Computed values

Compound  Space group  Case  Method  Result
ZnSiO3  R32  -1.5% biaxial strain in the (0001) plane, other dimensions held  rigid-ion Morse (force field)  E_strained − E_unstrained 7.077 meV/atom; average in-plane normal stress (+ tensile, − compressive) -8.786 GPa
Hg2BeTe3  P-3m1, #164  -  HISS  calculated E_gap 0.00 eV